DFT results

MoN [I4/mmm] / optB86b-vdW (remark: doubtful: it includes the strain energy of another functional's geometry) / energy relative to the NiAs type structure: 286.7 meV/atom
2H-GaAs / DFT (r2SCAN) (remark: doubtful: it includes the strain energy of another functional's geometry) / energy relative to the NiAs type structure: -428.4 meV/atom